Computed values

We ran scalar-relativistic LDA on an isolated neutral Cl–Y atom pair (lowest-energy state found, zero impact parameter, as a function of c.m. collision energy) (remark: not checked against measurements) and found that its distance of closest approach r0 at E = 1 eV is 1.718 Å, its distance of closest approach r0 at E = 3 eV is 1.665 Å, its distance of closest approach r0 at E = 10 eV is 1.533 Å, its distance of closest approach r0 at E = 30 eV is 1.332 Å, its distance of closest approach r0 at E = 100 eV is 1.048 Å and its distance of closest approach r0 at E = 300 eV is 0.790 Å.